First-principles data

We ran r²SCAN on Na₃PdH₅ (space group P4/mbm, #127) and found that its mean atomic volume is 12.1 Å3/atom.
We ran r2SCAN+rVV10 on Th2Ni2I (space group P63/mmc) and found that its mean atomic volume is 25.2 Å3/atom.
We ran r²SCAN on GdHf₃H₈ (space group Pm3̄m, #221) and found that its compression modulus is 133 GPa.
When Rb₃BAs₂ (space group C2/c, #15) is calculated with r2SCAN+rVV10, the computed band-gap energy is 1.81 eV.
We ran r²SCAN on Sc₂ZnAl₃ (space group P6₃/mmc, #194) and found that its net magnetic moment μ is 0.10 μB per atom.
We ran r²SCAN on LaIrTe (space group Pnma, #62) and found that its net magnetic moment μ is 0.00 μB per atom.
We ran HSE06 on dicalcium magnesium disilicate (space group P2₁/c, #14) and found that its net magnetic moment μ is 0.00 μB per atom.
We ran r²SCAN on NaEu(CO3)2 (space group R-3) and found that its ΔH_f is -2.09 eV per atom.